{"compound": "MoRe₄N₃", "space_group": "P6̄m2", "method": "DFT-r2SCAN", "elastic shear modulus [GPa]": 185, "elastic modulus [GPa]": 482}
{"compound": "YTiSbO₆", "space_group": "Pna2₁", "method": "DFT-r2SCAN", "elastic shear modulus [GPa]": 99, "elastic modulus [GPa]": 252}
{"compound": "La₃Cu₂O₄Se₂", "space_group": "I4/mmm", "method": "DFT-r2SCAN", "elastic shear modulus [GPa]": 31, "elastic modulus [GPa]": 79}
{"compound": "Y₄Ni₃ZrO₁₄", "space_group": "R3̄m", "method": "r2SCAN+U", "elastic shear modulus [GPa]": 112, "elastic modulus [GPa]": 283}
{"compound": "Sc7Zn2B10", "space_group": "Cmmm", "method": "DFT-r2SCAN", "elastic shear modulus [GPa]": 132, "elastic modulus [GPa]": 305}
{"compound": "Ti₇Cd₃C₄", "space_group": "R3̄m", "method": "DFT-r2SCAN", "elastic shear modulus [GPa]": 72, "elastic modulus [GPa]": 183}
{"compound": "Nb2V3Al", "space_group": "R-3m", "method": "DFT-PBEsol", "elastic shear modulus [GPa]": 71, "elastic modulus [GPa]": 187}
{"compound": "Bi2Zr2O7", "space_group": "P212121", "method": "DFT-r2SCAN", "elastic shear modulus [GPa]": 54, "elastic modulus [GPa]": 132}
{"compound": "Be5PtTe6", "space_group": "P42/mmc", "method": "DFT-r2SCAN", "elastic shear modulus [GPa]": 32, "elastic modulus [GPa]": 82}
{"compound": "HfSnO₃", "space_group": "R3̄", "method": "r2SCAN+rVV10", "elastic shear modulus [GPa]": 25, "elastic modulus [GPa]": 63}
{"compound": "LuSc₂Ir₃", "space_group": "Cmmm", "system": "spin-paired calculation", "method": "DFT-r2SCAN", "elastic shear modulus [GPa]": 69.9, "elastic modulus [GPa]": 185}
{"compound": "Sc3Ti4Ge2N10", "space_group": "P-1", "method": "DFT-r2SCAN", "elastic shear modulus [GPa]": 95, "elastic modulus [GPa]": 220}
{"compound": "Li₄CuAgSb₂", "space_group": "P4̄m2", "method": "r2SCAN+rVV10", "elastic shear modulus [GPa]": 33, "elastic modulus [GPa]": 82}
{"compound": "Ti3ZnN", "space_group": "Pm-3m", "method": "DFT-r2SCAN", "elastic shear modulus [GPa]": 100, "elastic modulus [GPa]": 251}
{"compound": "Sc₆FeInTe", "space_group": "P6̄", "method": "DFT-PBEsol", "elastic shear modulus [GPa]": 43, "elastic modulus [GPa]": 109}
{"compound": "Ga₃N₂O₂F₁₁", "space_group": "P1̄", "method": "r2SCAN+rVV10", "elastic shear modulus [GPa]": 28, "elastic modulus [GPa]": 70}